DFT results

| Formula | Symmetry | Case | Method | Remark | Result |
|---|---|---|---|---|---|
| NbSnPtS6 | P3m1 | neutral native Sn interstitial (Sn_i), 36-site supercell, all Δμ = 0 relative to the elemental phases | SevenNet-l3i5 (machine-learned potential) | doubtful: it includes the strain energy of another functional's geometry | defect formation energy 0.32 eV |
| ordered Al0.5Ga1.5Se2Te0.5S0.5 | Pm | - | M06-2X | - | computed band gap 5.15 eV |
| Ba8Bi5Se | I-4 | neutral vacancy on the Bi sublattice (VBi) (site 1 of 2), 28-site supercell, all Δμ = 0 relative to the elemental phases | PBEsol | - | defect formation energy 1.30 eV |
| LaCu6Si2 | P4/mmm | neutral vacancy on the Si sublattice (VSi), 36-site supercell, all Δμ = 0 relative to the elemental phases | HSE06 | doubtful: it includes the strain energy of another functional's geometry | defect formation energy 1.98 eV |
| PtPd9Bi2 | P4/mmm | neutral native Bi interstitial (Bi_i), 24-site supercell, all Δμ = 0 relative to the elemental phases | SCAN+rVV10 | doubtful: it includes the strain energy of another functional's geometry | defect formation energy 2.36 eV |
| WIr2Al8 | Immm | (001)-oriented surface, t_film = 5.5 Å | r2SCAN+SOC | doubtful: it includes the strain energy of another functional's geometry | surface energy 2.02 J/m² |
| Pb2Sn2TeSe3 | Cm | - | r2SCAN+rVV10 | - | hole mass (harmonic mean over directions) 0.274 m_e |
| Ti2BN | Cmcm | (100)-oriented surface, t_film = 7.8 Å | HSE06 | - | computed band gap 0.00 eV |
| RuCu4Al5 | Cm | neutral H in an interstitial position (H_i), 30-site supercell | PBEsol | - | density of states within about 0.4 eV of the Fermi level 0.306 states/eV per atom |
| Na4CuAgCl6 | Cmmm | - | PBEsol | - | density 3.212 g/cm³; mean distance to the nearest neighbour 2.607 Å; lattice constant a 5.512 Å; lattice constant b 16.25 Å; lattice constant c 5.497 Å; mean distance from Ag to its 6 nearest neighbours 2.753 Å |
| pyrochlore In2Ge2O7 | - | Li replacing Ge (LiGe), on 1 of 8 sublattice sites | r2SCAN | - | lattice constant a 9.779 Å; mean distance from the doped site to its 6 nearest neighbours 2.076 Å; change in volume per atom 1.260 % |
| 1T-PtSe2 | P-3m1 | neutral N in an interstitial position (N_i), 27-site supercell | vdW-DF-C09 | - | density of states within about 0.4 eV of the Fermi level 0.233 states/eV per atom |
| Pt4Pd5Zn | Pmmm | - | PET-MAD-S 1.6 (machine-learned potential) | - | volume 14.9 Å³ per atom |
| Ba3Ta2TiO9 | P-3m1 | neutral antisite Ti on the Ta sublattice (TiTa), 45-site supercell | r2SCAN | - | density of states within about 0.4 eV of the Fermi level 0.251 states/eV per atom |
| Ti2O3 | Immm | P replacing O (PO) (site 1 of 2), on 1 of 27 sublattice sites | r2SCAN+D3(BJ) | - | density of states within about 0.4 eV of the Fermi level 0.516 states/eV per atom |
| SrMnRhGe2 | - | (100) surface slab, approx. thickness 8 Å, Ti instead of the outermost Mn | PBEsol | - | net moment 0.36 μB per atom |
| Cr8BC3 | P422 | - | r2SCAN-L | - | energy of formation 0.00 eV per atom |
| ordered PbS0.25Te0.75 | P4/mmm | - | r2SCANh | - | computed band gap 0.84 eV |
| YScSb2 | R-3m | Ge replacing Sb (GeSb), on 1 of 14 sublattice sites | r2SCAN | - | density of states within about 0.4 eV of the Fermi level 0.174 states/eV per atom |
| BaPbAl4S8 | P422 | - | HSE06 | - | computed band gap 4.05 eV |
| AlB2-type ZrB2 | P6/mmm | Br replacing B (BrB), on 1 of 16 sublattice sites | vdW-DF-cx | - | density of states within about 0.4 eV of the Fermi level 0.225 states/eV per atom |
| ZrBi | P4/nmm | (110)-oriented surface, t_film = 11.2 Å | PBEsol | - | work function 4.12 eV |
| Y2SSe2 | Immm | (010)-oriented surface, t_film = 5.6 Å | WC | - | computed smallest direct gap 1.786 eV |
| Ga4Al3As7 | P1 | neutral antisite Al on the Ga sublattice (AlGa) (site 1 of 2), 42-site supercell, all Δμ = 0 relative to the elemental phases | r2SCAN+D3(BJ) | doubtful: it includes the strain energy of another functional's geometry | defect formation energy -0.32 eV |
| PdTeO3 | C2/m | - | rVV10 | doubtful: a reported test of magnetic order or of stability may not show what is said of it | lattice constant a 8.533 Å; lattice constant c 6.157 Å; β of the conventional cell 129.4 ° |
| ScAgZn2 | F-43m | neutral Zn vacancy (next to 4 Sc and 4 Zn), 32-atom cell, from the pure elements | vdW-DF3-opt1 | doubtful: it includes the strain energy of another functional's geometry | defect formation energy 1.00 eV |
| Ti4NbN4 | I4/m | (100) surface, 10.0 Å film | HSE06 | - | work function 2.77 eV |
| Mo3B2 | P4/mbm | Y substituting for Mo (12-fold site), 16.7% Y | HSE06 | - | density of states within about 0.4 eV of the Fermi level 0.374 states/eV per atom |
| NiAs-type AlAs | P63/mmc | Cu substituting for Al, 8.33% Cu | TASK | - | density of states within about 0.4 eV of the Fermi level 0.270 states/eV per atom |
| CuBi3O6 | P2/m | neutral vacancy on the Cu sublattice (VCu), 40-site supercell | r2SCAN | - | mean outward shift of the defect site's first shell of neighbours 0.572 Å; largest shift of a host atom 0.588 Å |
| alpha-NbO2 | I4_1/a | neutral vacancy on the Nb sublattice (VNb) (site 1 of 2), 48-site supercell | PBEsol | - | computed gap between filled and empty levels 0.000 eV |
| CaIrSn | P31m | neutral vacancy on the Ir sublattice (VIr) (next to 6 Ca and 3 Sn), 27-site supercell | r2SCAN | - | mean outward shift of the defect site's first shell of neighbours 0.043 Å; largest shift of a host atom 0.085 Å |